Calculated properties

Ge₃N₄ (I4̄3d, cubic)
functional: PET-OMat-S (machine-learned potential)
E − E(P63/m): 57.95 meV per atom